| Compound | Symmetry | Case | Method | Result |
|---|---|---|---|---|
| CuAg | Pmma, no. 51 | - | optB88-vdW | mean density of states in a window of roughly ±0.4 eV centred on E_F 0.312 states/eV per atom; ΔH_mix from the P63/mmc end members Ag and Cu 107.6 meV atom⁻¹ |
| (010)-oriented Sc5GeS5 surface | C2/m, no. 12 | 7.8 Å thin film | DFT (LDA) | work function φ 4.06 eV |
| CsAuTe2Se | C2/c, no. 15 | Ag-for-Au substitution (AgAu), site fraction 1/6 | optB88-vdW | theoretical largest E_g near the Fermi energy 0.791 eV; theoretical energy gap between occupied and unoccupied states 0.791 eV |
| YPdGa2Al4 | P4/mmm | neutral Y interstitial, 32-atom cell, from the pure elements | DFT (r2SCAN) | formation energy E_f 2.77 eV |